With r2SCAN+D3(BJ)-ATM, we obtain for GaInAl₂N₄ in #38 a cell volume per atom of 11.8 A^3/atom.